C dangling bond (backed by three C, a C on a Si site of the top layer) with added S near the interface of SiO2 on the polar faces of 4H-SiC (model 4), 1.1 Å deep in 4H-SiC, interface 1, Si-face (0001) 4H-SiC/SiO2 | DFT (r2SCAN) (remark: one site in one model; a lower structure may be missing; its depth differs with its charge; the same calculation in HSE06 missed its lab check) | defect level (0/-1) above E_V of 4H-SiC 1.73 eV